Computed values

Within transition-state theory on ωB97M-V//r2SCAN+rVV10, the reaction O-H* + Hf(OiPr)4 → O-Hf(OiPr)3* + iPrOH (Hf(OiPr)4 = tetraisopropoxohafnium) on OH-terminated amorphous HfO2 (6.7 OH nm⁻²) (2.39 nm² cell, gas at 10 Pa) (remark: r2SCAN+rVV10 missed its lab check on sticking probabilities; one patch of a glass that a learned potential made) is found to have a lg(r_net / s⁻¹) per site, competing pathways excluded, T = 150 °C of -1.2, a lg(r_net / s⁻¹) per site, competing pathways excluded, T = 250 °C of 2.3, a lg(r_net / s⁻¹) per site, competing pathways excluded, T = 350 °C of 3.9 and a lg(r_net / s⁻¹) per site, competing pathways excluded, T = 450 °C of 4.0.